Computed values

La₂Si₂ON₄ in P2₁, no. 4 by PBEsol => average volume per atom 13.6 Å³/atom
Li₃Ni₇TiO₁₁ in P1, no. 1 by r2SCAN => volumetric mass density 5.62 g/cm3, E_compound − E_competing phases 24 meV per atom
diindium trioxide(20-1) in C2/m, no. 12 by r2SCAN (remark: perhaps lowered by a distortion) => γ_surf 1.15 J m⁻²
Bi₂Ta₃Te₅ in I-43m, no. 217 by HSE06 => calculated bandgap energy 0.71 eV
Y₂NBrF in P-3m1, no. 164 by r2SCAN+D4 => average volume per atom 18.0 Å³/atom
Ra2SrMoO6 in I4/m by r2SCAN+U => magnetization M 0.00 μB per atom
SmY₃O₆ in Ia-3, no. 206 by r2SCAN => average volume per atom 15.3 Å³/atom
(NO)(SO₃F) in P1, no. 1 by rev-vdW-DF2 => average volume per atom 13.8 Å³/atom